Relaxed structures from a DFT study of Sr on Hf's site next to Ta on Hf's site in HfO2 (P21/c)

They can include metastable forms and reference structures, such as a clean host or a free molecule. Learned potentials proposed many of the starting structures, and made any amorphous part.

A periodic cell (Hf46O96SrTa, net moment 1 μB), relaxed in HSE06:
144
Lattice="-4.2463 10.3485 -5.2284 4.2463 10.3485 5.2284 11.134 -5.1742 -5.2284" pbc="T T T"
Hf 7.789 7.564 -8.937
O 6.188 6.511 -8.059
O 6.56 3.764 -7.885
O 6.71 9.103 -7.729
O 8.679 7.082 -7.055
O 8.499 1.76 -7.027
O 3.401 6.883 -7.044
Hf 5.078 2.786 -6.76
Hf -0.005 7.978 -6.758
Hf 5.15 7.93 -6.742
Hf 7.333 0.201 -6.313
Sr 7.437 5.267 -6.345
Hf 2.218 5.384 -6.324
Hf 2.23 10.543 -6.31
Hf 7.325 10.562 -6.32
O 9.13 9.479 -6.077
O 9.08 -0.862 -6.037
O 3.91 4.294 -6.031
O -1.188 9.477 -6.018
O 3.947 9.455 -6.024
O 9.57 4.312 -5.941
O 10.919 -3.842 -5.378
O 5.76 1.265 -5.358
O 0.636 6.504 -5.355
O 10.891 6.635 -5.381
O 5.769 11.673 -5.354
O 10.928 1.344 -5.347
O 0.65 11.672 -5.334
O 10.893 11.701 -5.339
O 5.668 6.577 -5.231
O 6.116 3.705 -5.057
O 1.125 9.011 -5.124
O 6.296 9.041 -5.12
O 8.1 11.23 -4.46
O 8.088 0.875 -4.433
O 2.93 6.02 -4.424
O -2.172 11.223 -4.41
O 2.958 11.205 -4.421
O 8.146 6.067 -4.214
Hf 4.688 10.118 -4.15
Hf 9.788 -0.227 -4.135
Hf 4.689 4.962 -4.145
Hf -0.456 10.137 -4.146
Hf 9.8 10.133 -4.119
Hf 9.8 15.305 -4.139
Hf 9.789 5.006 -3.987
Hf 6.879 2.349 -3.693
Hf 12.036 2.344 -3.675
Hf 1.807 7.544 -3.728
Hf 6.885 7.528 -3.686
Hf 12.044 7.576 -3.696
Hf 1.784 12.709 -3.713
Hf 6.889 12.719 -3.711
Hf 11.98 12.73 -3.723
O 8.608 -1.689 -3.406
O 8.616 3.449 -3.419
O 3.48 3.47 -3.389
O 3.505 8.621 -3.421
O -1.67 8.652 -3.403
O 8.616 8.661 -3.4
O -1.564 13.826 -3.406
O 3.484 13.803 -3.429
O 8.514 13.861 -3.405
O 0.228 6.404 -2.76
O 5.323 1.25 -2.722
O 10.456 1.253 -2.724
O 5.318 6.417 -2.674
O 10.502 6.458 -2.686
O 10.454 11.548 -2.724
O 0.172 11.645 -2.717
O 5.312 11.6 -2.737
O 5.328 16.783 -2.73
O 5.808 -1.255 -2.505
O 0.688 3.917 -2.5
O 5.811 3.914 -2.472
O 10.929 3.916 -2.463
O 0.691 9.091 -2.53
O 5.795 9.094 -2.501
O 10.952 9.077 -2.498
O 0.658 14.254 -2.456
O 5.782 14.266 -2.503
O 2.521 1.712 -1.809
O 7.64 1.705 -1.794
O 12.785 1.695 -1.83
O 2.504 6.894 -1.81
O 12.803 6.878 -1.822
O 7.628 12.033 -1.836
O 2.51 12.061 -1.828
O 2.512 17.256 -1.802
O 7.61 6.939 -1.741
Hf -0.837 7.837 -1.639
Hf -0.876 2.797 -1.531
Hf 4.242 2.801 -1.527
Hf 9.344 2.801 -1.514
Hf 4.227 7.979 -1.523
Hf 9.346 7.985 -1.513
Hf 4.236 13.141 -1.541
Ta -0.889 13.209 -1.537
Hf 1.334 0.215 -1.097
Hf 1.366 5.366 -1.083
Hf 6.455 5.399 -1.078
Hf 11.6 5.402 -1.06
Hf 1.306 10.594 -1.109
Hf 6.449 10.556 -1.089
Hf 1.346 15.76 -1.069
O 3.065 4.299 -0.784
O 8.182 4.32 -0.813
O 13.297 4.283 -0.789
O 3.023 9.483 -0.813
O 8.17 9.478 -0.789
O 3.047 14.645 -0.814
O 4.88 6.518 -0.094
O 10.007 6.504 -0.105
O 4.879 11.673 -0.126
O 0.255 3.849 0.119
O 5.371 3.847 0.136
O 10.472 3.84 0.117
O 5.347 9.021 0.109
O 10.497 9.006 0.108
O 0.23 14.221 0.104
O 5.361 14.177 0.103
O 0.255 19.378 0.068
O 0.289 9.093 0.16
O 2.088 6.043 0.807
O 7.184 6.034 0.83
O 12.331 6.067 0.791
O 2.049 11.232 0.781
O 7.201 11.227 0.795
O 2.082 16.386 0.811
Hf 3.825 4.987 1.088
Hf 8.917 4.967 1.089
Hf 3.777 10.147 1.068
Hf 8.921 10.137 1.08
Hf 3.805 15.292 1.058
Hf 6.024 7.559 1.529
Hf 11.153 7.552 1.536
Hf 6.032 12.723 1.528
O 2.589 8.65 1.812
O 7.735 8.639 1.815
O 2.625 13.81 1.804
O 4.459 6.432 2.513
O 4.453 11.607 2.48
O 4.915 9.1 2.707
Hf 3.361 7.99 3.694

A periodic cell (Hf46O96SrTa, charge -1), relaxed in HSE06:
144
Lattice="-4.2463 10.3485 -5.2284 4.2463 10.3485 5.2284 11.134 -5.1742 -5.2284" pbc="T T T"
Hf 7.792 7.568 -8.92
O 6.109 6.527 -8.088
O 6.543 3.762 -7.898
O 6.674 9.135 -7.738
O 8.54 7.104 -7.082
O 8.513 1.734 -7.034
O 3.388 6.895 -7.036
Hf 5.072 2.787 -6.77
Hf 5.144 7.947 -6.752
Hf -0.014 7.978 -6.752
Sr 7.358 5.299 -6.365
Hf 7.335 0.204 -6.326
Hf 2.208 5.39 -6.322
Hf 2.225 10.556 -6.306
Hf 7.348 10.571 -6.316
O 9.103 9.553 -6.056
O 9.058 -0.878 -6.023
O 3.911 4.313 -6.041
O -1.193 9.467 -6.013
O 3.936 9.463 -6.022
O 9.326 4.268 -5.864
O 10.906 -3.846 -5.388
O 5.756 1.265 -5.36
O 10.912 1.34 -5.34
O 0.631 6.511 -5.35
O 10.878 6.484 -5.308
O 0.646 11.679 -5.34
O 5.756 11.682 -5.348
O 10.901 11.694 -5.332
O 5.67 6.595 -5.204
O 6.094 3.705 -5.054
O 1.12 9.018 -5.104
O 6.286 9.046 -5.119
O 8.088 0.9 -4.444
O 2.918 6.023 -4.416
O -2.175 11.221 -4.421
O 2.96 11.216 -4.428
O 8.08 11.232 -4.423
O 8.248 6.03 -4.199
Hf 4.68 10.117 -4.153
Hf 9.783 15.311 -4.152
Hf 9.792 -0.21 -4.133
Ta 9.782 4.932 -4.108
Hf 4.671 4.965 -4.142
Hf -0.463 10.134 -4.131
Hf 9.795 10.125 -4.146
Hf 6.86 2.346 -3.71
Hf 12.058 2.371 -3.696
Hf 1.781 7.542 -3.704
Hf 6.885 7.535 -3.686
Hf 12.028 7.544 -3.706
Hf 1.771 12.717 -3.699
Hf 6.876 12.719 -3.707
Hf 11.998 12.727 -3.706
O -1.588 13.839 -3.475
O 8.579 -1.664 -3.398
O 3.48 3.462 -3.401
O 8.63 3.494 -3.436
O 3.496 8.626 -3.413
O 8.615 8.635 -3.42
O -1.67 8.671 -3.368
O 3.494 13.793 -3.43
O 8.498 13.865 -3.41
O 5.325 1.253 -2.733
O 10.453 1.285 -2.732
O 0.215 6.415 -2.735
O 5.321 6.409 -2.675
O 10.474 6.389 -2.749
O 10.453 11.544 -2.724
O 0.201 11.6 -2.719
O 5.309 11.585 -2.728
O 5.325 16.781 -2.737
O 5.796 -1.25 -2.493
O 0.685 3.913 -2.498
O 5.813 3.913 -2.482
O 10.88 3.948 -2.527
O 0.68 9.081 -2.488
O 5.813 9.073 -2.514
O 10.936 9.055 -2.495
O 0.713 14.287 -2.511
O 5.778 14.266 -2.503
O 2.525 1.712 -1.813
O 7.644 1.715 -1.818
O 12.762 1.751 -1.8
O 2.509 6.899 -1.805
O 7.61 6.924 -1.766
O 12.771 6.885 -1.821
O 7.618 12.044 -1.823
O 2.507 12.061 -1.814
O 2.516 17.239 -1.81
Hf -0.894 13.169 -1.552
Hf -0.889 2.802 -1.528
Hf 4.235 2.809 -1.525
Hf 9.356 2.794 -1.518
Hf -0.859 7.936 -1.53
Hf 4.233 7.97 -1.524
Hf 9.345 7.975 -1.527
Hf 4.225 13.142 -1.532
Hf 1.333 0.219 -1.091
Hf 1.346 5.379 -1.084
Hf 6.453 5.388 -1.077
Hf 11.583 5.401 -1.085
Hf 1.325 10.555 -1.065
Hf 6.45 10.552 -1.091
Hf 1.335 15.741 -1.077
O 3.072 4.324 -0.818
O 8.174 4.304 -0.813
O 13.288 4.299 -0.806
O 3.065 9.485 -0.807
O 8.174 9.469 -0.802
O 3.052 14.647 -0.806
O 4.89 6.52 -0.095
O 9.995 6.5 -0.131
O 4.896 11.678 -0.123
O 5.372 3.843 0.113
O 10.476 3.838 0.094
O 0.236 3.862 0.11
O 5.373 9.018 0.106
O 10.487 9.002 0.113
O 0.25 14.193 0.121
O 5.36 14.184 0.11
O 0.25 19.378 0.068
O 0.372 9.051 0.209
O 7.192 6.032 0.821
O 2.091 6.058 0.797
O 12.303 6.064 0.78
O 7.203 11.219 0.794
O 2.108 11.253 0.789
O 2.088 16.396 0.803
Hf 3.82 4.976 1.087
Hf 8.915 4.96 1.083
Hf 3.804 10.142 1.079
Hf 8.919 10.128 1.079
Hf 3.794 15.302 1.08
Hf 6.021 7.551 1.533
Hf 11.151 7.555 1.535
Hf 6.028 12.723 1.526
O 2.638 8.644 1.825
O 7.737 8.63 1.813
O 2.612 13.815 1.816
O 4.447 6.443 2.516
O 4.457 11.609 2.484
O 4.946 9.102 2.713
Hf 3.368 7.989 3.702

A periodic cell (Hf46O96SrTa, charge -2, net moment 1 μB), relaxed in HSE06:
144
Lattice="-4.2463 10.3485 -5.2284 4.2463 10.3485 5.2284 11.134 -5.1742 -5.2284" pbc="T T T"
Hf 7.793 7.563 -8.918
O 6.112 6.522 -8.086
O 6.545 3.766 -7.894
O 6.677 9.13 -7.742
O 8.543 7.103 -7.086
O 8.508 1.755 -7.015
O 3.381 6.894 -7.035
Hf 5.074 2.786 -6.768
Hf 5.144 7.944 -6.75
Hf -0.012 7.977 -6.755
Hf 7.338 0.21 -6.325
Sr 7.362 5.299 -6.34
Hf 2.206 5.388 -6.318
Hf 2.224 10.553 -6.306
Hf 7.345 10.571 -6.317
O 9.102 9.55 -6.051
O 9.06 -0.88 -6.03
O 3.904 4.307 -6.041
O -1.189 9.474 -6.022
O 3.937 9.463 -6.027
O 9.391 4.337 -5.94
O 10.906 -3.849 -5.389
O 5.756 1.262 -5.365
O 5.757 11.68 -5.351
O 10.899 1.319 -5.34
O 0.626 6.509 -5.348
O 10.909 6.522 -5.323
O 0.646 11.676 -5.34
O 10.904 11.702 -5.332
O 5.629 6.593 -5.218
O 6.085 3.698 -5.053
O 1.121 9.012 -5.118
O 6.289 9.039 -5.125
O 8.079 0.877 -4.433
O 2.909 6.011 -4.411
O -2.175 11.214 -4.419
O 2.956 11.203 -4.42
O 8.083 11.244 -4.429
O 8.177 6.056 -4.189
Hf 4.689 10.111 -4.153
Hf 9.783 15.31 -4.151
Hf 9.794 -0.216 -4.134
Ta 9.829 4.936 -4.142
Hf 4.674 4.966 -4.141
Hf -0.459 10.13 -4.134
Hf 9.795 10.127 -4.14
Hf 6.886 2.36 -3.698
Hf 12.04 2.377 -3.702
Hf 1.781 7.541 -3.707
Hf 6.911 7.501 -3.695
Hf 12.015 7.529 -3.702
Hf 1.773 12.712 -3.698
Hf 6.874 12.72 -3.713
Hf 12.004 12.733 -3.7
O -1.587 13.838 -3.481
O 8.582 -1.677 -3.405
O 3.477 3.461 -3.4
O 8.614 3.463 -3.416
O 3.501 8.614 -3.427
O -1.653 8.651 -3.388
O 8.609 8.669 -3.398
O 3.495 13.789 -3.432
O 8.499 13.866 -3.409
O 5.324 1.254 -2.728
O 10.451 1.275 -2.732
O 0.218 6.411 -2.734
O 5.315 6.408 -2.673
O 10.45 6.432 -2.704
O 0.202 11.6 -2.725
O 5.308 11.595 -2.734
O 10.454 11.551 -2.724
O 5.319 16.781 -2.73
O 5.799 -1.251 -2.498
O 0.683 3.911 -2.498
O 5.804 3.914 -2.475
O 10.91 3.936 -2.514
O 0.695 9.084 -2.522
O 5.799 9.092 -2.506
O 10.947 9.067 -2.494
O 0.713 14.287 -2.508
O 5.777 14.269 -2.502
O 2.521 1.716 -1.808
O 7.637 1.714 -1.797
O 12.769 1.74 -1.805
O 2.508 6.904 -1.804
O 12.783 6.871 -1.825
O 7.617 12.046 -1.825
O 2.509 12.066 -1.815
O 2.511 17.246 -1.8
O 7.594 6.949 -1.733
Hf -0.89 2.799 -1.532
Hf 4.238 2.808 -1.526
Hf 9.35 2.806 -1.536
Hf -0.84 7.948 -1.522
Hf 4.241 7.974 -1.53
Hf 9.351 7.973 -1.528
Hf 4.224 13.139 -1.533
Hf -0.892 13.171 -1.548
Hf 1.332 0.217 -1.091
Hf 1.345 5.381 -1.083
Hf 6.454 5.393 -1.08
Hf 11.572 5.4 -1.094
Hf 1.321 10.549 -1.067
Hf 6.452 10.549 -1.093
Hf 1.331 15.74 -1.072
O 3.073 4.327 -0.821
O 8.173 4.313 -0.806
O 13.289 4.298 -0.805
O 3.09 9.504 -0.825
O 8.175 9.482 -0.795
O 3.054 14.652 -0.81
O 4.888 6.521 -0.094
O 9.99 6.499 -0.111
O 4.9 11.679 -0.124
O 5.369 3.84 0.116
O 10.473 3.841 0.097
O 0.239 3.854 0.108
O 0.444 8.989 0.124
O 5.38 9.015 0.112
O 10.49 8.998 0.11
O 0.25 14.206 0.128
O 5.356 14.182 0.112
O 0.253 19.38 0.072
O 7.183 6.024 0.834
O 2.086 6.055 0.797
O 12.304 6.063 0.778
O 2.109 11.241 0.789
O 7.203 11.22 0.802
O 2.082 16.387 0.814
Hf 3.818 4.978 1.085
Hf 8.913 4.961 1.085
Hf 3.801 10.138 1.074
Hf 8.925 10.133 1.077
Hf 3.791 15.298 1.083
Hf 6.021 7.551 1.535
Hf 11.149 7.55 1.534
Hf 6.028 12.722 1.526
O 2.641 8.638 1.819
O 7.74 8.627 1.811
O 2.613 13.804 1.809
O 4.448 6.44 2.516
O 4.46 11.605 2.482
O 4.946 9.1 2.716
Hf 3.361 7.989 3.7

A periodic cell (Hf46O96SrTa, net moment 1 μB), relaxed in DD-r2SCAN (22% exact exchange):
144
Lattice="-4.2408 10.328 -5.2028 4.2408 10.328 5.2028 11.0645 -5.164 -5.2028" pbc="T T T"
Hf 7.723 7.552 -8.89
O 6.126 6.5 -8.012
O 6.508 3.762 -7.849
O 6.66 9.09 -7.697
O 8.423 1.793 -6.958
O 3.347 6.894 -6.988
O 8.594 7.097 -6.991
Hf 5.036 2.778 -6.726
Hf 5.104 7.916 -6.709
Hf -0.023 7.96 -6.724
Hf 7.281 0.202 -6.281
Sr 7.375 5.26 -6.314
Hf 2.187 5.371 -6.292
Hf 2.198 10.523 -6.279
Hf 7.272 10.54 -6.289
O 9.086 9.488 -6.066
O 9.036 -0.835 -6.029
O 3.889 4.309 -6.021
O 9.519 4.364 -5.961
O -1.185 9.481 -6.004
O 3.924 9.462 -6.013
O 10.844 -3.834 -5.344
O 5.711 1.267 -5.325
O 10.851 1.333 -5.314
O 0.61 6.495 -5.321
O 10.812 6.622 -5.338
O 0.623 11.653 -5.299
O 5.719 11.654 -5.323
O 10.819 11.679 -5.306
O 5.619 6.569 -5.201
O 1.111 8.992 -5.104
O 6.254 9.022 -5.099
O 6.074 3.697 -5.035
O 8.019 0.849 -4.388
O 2.888 5.987 -4.382
O -2.191 11.177 -4.362
O 2.913 11.163 -4.379
O 8.034 11.188 -4.419
O 8.074 6.028 -4.166
Hf 9.732 -0.222 -4.114
Hf 4.654 4.956 -4.123
Hf -0.464 10.12 -4.121
Hf 4.653 10.103 -4.129
Hf 9.743 10.119 -4.099
Hf 9.741 15.279 -4.118
Hf 9.736 5.004 -3.973
Hf 11.963 2.347 -3.659
Hf 6.836 2.35 -3.676
Hf 1.785 7.534 -3.709
Hf 6.838 7.519 -3.666
Hf 11.972 7.565 -3.674
Hf 1.761 12.689 -3.691
Hf 6.84 12.698 -3.692
Hf 11.916 12.711 -3.7
O 8.569 -1.706 -3.409
O 3.466 3.443 -3.388
O 8.587 3.42 -3.433
O -1.651 8.611 -3.401
O 3.493 8.584 -3.422
O 8.579 8.623 -3.403
O -1.55 13.772 -3.406
O 3.472 13.754 -3.431
O 8.477 13.811 -3.409
O 5.283 1.248 -2.702
O 10.391 1.252 -2.706
O 0.211 6.393 -2.737
O 5.277 6.403 -2.656
O 10.434 6.444 -2.666
O 10.392 11.528 -2.703
O 0.152 11.621 -2.69
O 5.269 11.575 -2.717
O 5.286 16.748 -2.71
O 5.778 -1.248 -2.497
O 0.684 3.913 -2.493
O 5.782 3.909 -2.464
O 10.879 3.915 -2.462
O 0.692 9.077 -2.523
O 5.765 9.08 -2.492
O 10.897 9.065 -2.49
O 5.752 14.24 -2.495
O 0.655 14.23 -2.449
O 2.487 1.732 -1.777
O 7.583 1.729 -1.765
O 12.7 1.717 -1.802
O 2.471 6.902 -1.781
O 12.718 6.889 -1.791
O 7.568 12.033 -1.806
O 2.474 12.059 -1.796
O 2.479 17.246 -1.772
O 7.549 6.953 -1.71
Hf -0.829 7.825 -1.613
Hf -0.874 2.789 -1.521
Hf 4.219 2.793 -1.517
Hf 9.298 2.794 -1.51
Hf 4.204 7.96 -1.513
Hf 9.297 7.969 -1.504
Hf 4.211 13.113 -1.531
Ta -0.887 13.179 -1.525
Hf 1.323 0.211 -1.09
Hf 1.355 5.352 -1.077
Hf 6.42 5.386 -1.073
Hf 11.538 5.389 -1.054
Hf 6.412 10.533 -1.083
Hf 1.293 10.565 -1.098
Hf 1.335 15.727 -1.063
O 3.063 4.313 -0.797
O 8.158 4.337 -0.833
O 13.246 4.299 -0.804
O 3.019 9.485 -0.825
O 8.143 9.484 -0.803
O 3.045 14.64 -0.828
O 4.849 6.508 -0.088
O 9.95 6.496 -0.098
O 4.847 11.654 -0.118
O 0.261 3.835 0.114
O 5.352 3.838 0.131
O 10.427 3.832 0.109
O 0.269 9.05 0.133
O 5.327 9.002 0.105
O 10.452 8.989 0.103
O 5.341 14.147 0.098
O 0.234 14.188 0.097
O 0.262 19.336 0.066
O 2.064 6.01 0.824
O 7.136 6 0.846
O 12.257 6.033 0.808
O 2.02 11.181 0.803
O 7.153 11.184 0.813
O 2.057 16.33 0.832
Hf 3.81 4.98 1.086
Hf 8.878 4.961 1.084
Hf 3.763 10.13 1.066
Hf 8.883 10.121 1.077
Hf 3.792 15.266 1.056
Hf 5.997 7.548 1.521
Hf 11.101 7.542 1.529
Hf 6.005 12.701 1.521
O 2.598 8.609 1.784
O 7.718 8.6 1.788
O 2.635 13.757 1.775
O 4.438 6.418 2.507
O 4.432 11.583 2.475
O 4.906 9.085 2.691
Hf 3.357 7.971 3.678

A periodic cell (Hf46O96SrTa, charge -1), relaxed in DD-r2SCAN (22% exact exchange):
144
Lattice="-4.2408 10.328 -5.2028 4.2408 10.328 5.2028 11.0645 -5.164 -5.2028" pbc="T T T"
Hf 7.725 7.557 -8.875
O 6.047 6.512 -8.042
O 6.49 3.758 -7.862
O 6.622 9.122 -7.707
O 8.433 1.758 -6.975
O 3.335 6.903 -6.983
O 8.451 7.127 -7.017
Hf 5.03 2.779 -6.736
Hf 5.099 7.93 -6.718
Hf -0.033 7.959 -6.718
Hf 7.278 0.202 -6.294
Sr 7.304 5.288 -6.337
Hf 2.177 5.376 -6.291
Hf 2.191 10.532 -6.274
Hf 7.292 10.547 -6.285
O 9.011 -0.853 -6.013
O 3.888 4.326 -6.029
O -1.191 9.471 -6
O 3.91 9.465 -6.009
O 9.061 9.564 -6.049
O 9.287 4.295 -5.858
O 10.83 -3.837 -5.355
O 5.704 1.265 -5.327
O 10.835 1.337 -5.306
O 0.605 6.5 -5.316
O 10.802 6.474 -5.272
O 0.618 11.658 -5.306
O 5.704 11.661 -5.316
O 10.826 11.674 -5.299
O 5.619 6.584 -5.176
O 1.105 8.998 -5.084
O 6.244 9.026 -5.099
O 6.053 3.696 -5.033
O 8.02 0.878 -4.403
O 2.876 5.991 -4.375
O -2.196 11.175 -4.372
O 2.915 11.173 -4.387
O 8.01 11.186 -4.38
O 8.174 5.994 -4.156
Hf 9.733 -0.206 -4.112
Ta 9.724 4.928 -4.088
Hf 4.637 4.958 -4.121
Hf -0.471 10.117 -4.108
Hf 4.644 10.1 -4.131
Hf 9.735 10.111 -4.125
Hf 9.723 15.284 -4.131
Hf 6.814 2.345 -3.691
Hf 11.986 2.368 -3.675
Hf 1.759 7.53 -3.685
Hf 6.838 7.524 -3.67
Hf 11.957 7.534 -3.686
Hf 1.748 12.696 -3.679
Hf 6.826 12.697 -3.689
Hf 11.929 12.706 -3.686
O -1.57 13.779 -3.481
O 8.538 -1.679 -3.4
O 3.466 3.435 -3.4
O 8.593 3.465 -3.441
O -1.656 8.632 -3.368
O 3.481 8.588 -3.413
O 8.578 8.596 -3.425
O 3.48 13.746 -3.431
O 8.459 13.815 -3.414
O 5.283 1.249 -2.713
O 10.386 1.281 -2.712
O 0.198 6.401 -2.714
O 5.28 6.395 -2.658
O 10.406 6.376 -2.729
O 10.385 11.522 -2.705
O 0.183 11.575 -2.696
O 5.265 11.56 -2.709
O 5.282 16.746 -2.717
O 5.764 -1.244 -2.486
O 0.679 3.908 -2.489
O 5.783 3.908 -2.474
O 10.826 3.944 -2.52
O 10.88 9.043 -2.488
O 0.676 9.066 -2.481
O 5.781 9.058 -2.506
O 5.748 14.241 -2.495
O 0.706 14.261 -2.502
O 2.49 1.731 -1.781
O 7.587 1.732 -1.79
O 12.676 1.773 -1.768
O 2.475 6.907 -1.775
O 12.686 6.894 -1.791
O 7.557 12.043 -1.794
O 2.473 12.059 -1.784
O 2.482 17.227 -1.781
O 7.551 6.933 -1.738
Hf -0.888 2.794 -1.519
Hf 4.21 2.801 -1.515
Hf 9.306 2.786 -1.511
Hf -0.858 7.92 -1.517
Hf 4.208 7.952 -1.515
Hf 9.296 7.957 -1.52
Hf -0.894 13.139 -1.54
Hf 4.2 13.113 -1.522
Hf 1.32 0.216 -1.083
Hf 1.333 5.365 -1.078
Hf 6.416 5.376 -1.073
Hf 11.52 5.387 -1.079
Hf 1.313 10.531 -1.06
Hf 6.412 10.528 -1.086
Hf 1.322 15.707 -1.071
O 3.069 4.339 -0.832
O 8.146 4.318 -0.828
O 13.236 4.315 -0.822
O 3.062 9.489 -0.821
O 8.144 9.472 -0.817
O 3.049 14.64 -0.82
O 4.858 6.508 -0.089
O 9.937 6.491 -0.124
O 4.864 11.658 -0.116
O 0.241 3.85 0.106
O 5.351 3.833 0.109
O 10.43 3.83 0.089
O 5.351 8.997 0.102
O 10.441 8.984 0.107
O 0.253 14.162 0.115
O 5.34 14.154 0.106
O 0.254 19.336 0.065
O 0.377 9.023 0.2
O 2.065 6.019 0.818
O 7.143 6 0.836
O 12.229 6.032 0.795
O 2.082 11.208 0.806
O 7.153 11.176 0.811
O 2.064 16.341 0.821
Hf 3.804 4.967 1.084
Hf 8.874 4.954 1.079
Hf 3.789 10.124 1.076
Hf 8.878 10.111 1.075
Hf 3.78 15.275 1.077
Hf 5.993 7.539 1.526
Hf 11.097 7.543 1.527
Hf 5.999 12.701 1.52
O 2.646 8.603 1.797
O 7.718 8.592 1.786
O 2.62 13.766 1.788
O 4.425 6.428 2.51
O 4.435 11.584 2.479
O 4.935 9.087 2.696
Hf 3.363 7.97 3.686

A periodic cell (Hf46O96SrTa, charge -2, net moment 1 μB), relaxed in DD-r2SCAN (22% exact exchange):
144
Lattice="-4.2408 10.328 -5.2028 4.2408 10.328 5.2028 11.0645 -5.164 -5.2028" pbc="T T T"
Hf 7.727 7.553 -8.873
O 6.051 6.508 -8.04
O 6.493 3.762 -7.858
O 6.625 9.117 -7.71
O 8.43 1.778 -6.957
O 3.328 6.902 -6.983
O 8.457 7.125 -7.024
Hf 5.031 2.778 -6.733
Hf 5.099 7.926 -6.717
Hf -0.032 7.959 -6.721
Hf 7.281 0.208 -6.293
Sr 7.311 5.288 -6.312
Hf 2.175 5.375 -6.287
Hf 2.191 10.53 -6.275
Hf 7.289 10.547 -6.286
O 9.013 -0.854 -6.019
O 3.881 4.321 -6.029
O -1.186 9.478 -6.009
O 3.912 9.465 -6.014
O 9.059 9.559 -6.043
O 9.354 4.361 -5.935
O 10.831 -3.838 -5.355
O 5.705 1.263 -5.332
O 10.823 1.318 -5.306
O 0.601 6.499 -5.315
O 10.838 6.517 -5.291
O 0.619 11.656 -5.306
O 5.705 11.659 -5.319
O 10.829 11.683 -5.299
O 5.58 6.583 -5.19
O 1.106 8.993 -5.097
O 6.247 9.02 -5.105
O 6.044 3.689 -5.032
O 8.01 0.855 -4.392
O 2.868 5.98 -4.37
O -2.196 11.169 -4.372
O 2.912 11.162 -4.379
O 8.014 11.2 -4.388
Hf 9.735 -0.21 -4.113
Ta 9.768 4.931 -4.124
Hf 4.64 4.96 -4.12
O 8.104 6.026 -4.148
Hf -0.467 10.114 -4.111
Hf 4.653 10.096 -4.132
Hf 9.736 10.114 -4.119
Hf 9.723 15.284 -4.13
Hf 6.838 2.359 -3.679
Hf 11.97 2.374 -3.68
Hf 1.76 7.53 -3.688
Hf 6.861 7.492 -3.678
Hf 11.944 7.521 -3.683
Hf 1.751 12.691 -3.679
Hf 6.825 12.699 -3.694
Hf 11.934 12.712 -3.681
O -1.569 13.779 -3.487
O 8.541 -1.692 -3.407
O 3.463 3.434 -3.4
O 8.574 3.434 -3.418
O -1.639 8.613 -3.389
O 3.486 8.578 -3.425
O 8.57 8.632 -3.4
O 3.482 13.742 -3.432
O 8.46 13.817 -3.412
O 5.282 1.25 -2.708
O 10.386 1.27 -2.711
O 0.203 6.398 -2.714
O 5.275 6.395 -2.656
O 10.387 6.419 -2.687
O 10.387 11.53 -2.705
O 0.185 11.575 -2.704
O 5.265 11.57 -2.714
O 5.277 16.746 -2.71
O 5.767 -1.245 -2.491
O 0.678 3.907 -2.49
O 5.773 3.909 -2.468
O 10.855 3.93 -2.506
O 0.692 9.069 -2.514
O 5.768 9.077 -2.498
O 10.891 9.055 -2.487
O 5.747 14.244 -2.494
O 0.707 14.262 -2.499
O 2.486 1.736 -1.776
O 7.579 1.731 -1.769
O 12.685 1.761 -1.773
O 2.475 6.912 -1.775
O 12.7 6.881 -1.796
O 7.556 12.045 -1.796
O 2.476 12.064 -1.786
O 2.478 17.234 -1.771
O 7.536 6.958 -1.705
Hf -0.889 2.791 -1.522
Hf 4.213 2.8 -1.516
Hf 9.301 2.798 -1.528
Hf -0.839 7.932 -1.512
Hf 4.215 7.957 -1.52
Hf 9.3 7.955 -1.52
Hf -0.891 13.142 -1.537
Hf 4.2 13.111 -1.524
Hf 1.32 0.215 -1.084
Hf 1.333 5.367 -1.077
Hf 6.418 5.381 -1.076
Hf 11.509 5.387 -1.088
Hf 1.308 10.526 -1.062
Hf 6.415 10.526 -1.087
Hf 1.319 15.707 -1.066
O 3.071 4.342 -0.835
O 8.144 4.327 -0.821
O 13.237 4.314 -0.82
O 3.085 9.506 -0.837
O 8.146 9.485 -0.809
O 3.051 14.646 -0.823
O 4.857 6.51 -0.088
O 9.934 6.49 -0.105
O 4.868 11.659 -0.117
O 0.244 3.843 0.104
O 5.35 3.832 0.112
O 10.427 3.833 0.092
O 0.448 8.962 0.119
O 5.357 8.995 0.108
O 10.444 8.98 0.104
O 0.255 14.178 0.123
O 5.336 14.153 0.107
O 0.257 19.339 0.068
O 2.062 6.019 0.816
O 7.134 5.992 0.849
O 12.23 6.031 0.793
O 2.085 11.198 0.806
O 7.153 11.176 0.819
O 2.059 16.334 0.831
Hf 3.803 4.969 1.082
Hf 8.873 4.955 1.081
Hf 3.786 10.121 1.071
Hf 8.884 10.117 1.074
Hf 3.777 15.272 1.08
Hf 5.993 7.539 1.527
Hf 11.096 7.539 1.526
Hf 6 12.701 1.52
O 2.649 8.598 1.792
O 7.721 8.589 1.784
O 2.621 13.757 1.783
O 4.427 6.426 2.51
O 4.438 11.581 2.477
O 4.935 9.086 2.699
Hf 3.357 7.971 3.685
